At the r2SCAN meta-GGA level, an O atom (bonded to 2 In and 2 Ga; 3.47 Å from the defect) at interstitial H (charge -1; as a hydroxyl; nearest metals Ga at 2.4 Å, In at 2.6 Å, In at 2.6 Å, Zn at 3.0 Å and Ga at 3.2 Å) in a-InGaZnO₄ cooled at a rate of 270 × 10¹² K/s (remark: not checked against measurements; a learned potential made the glass; it may ionize in a larger cell; metals trap two of the electrons, and in HSE06 such forms are almost never as stable as charge +1; includes a lasting rearrangement of the glass; without the cell's charged background, about 0.2 eV higher per unit of positive charge; with the core hole its sign may differ) shows an initial-state contribution to the O 1s binding energy shift from the average over O atoms in the defect-free film of -0.12 eV and a change in the atom's initial-state O 1s binding energy on introducing the defect of 0.06 eV.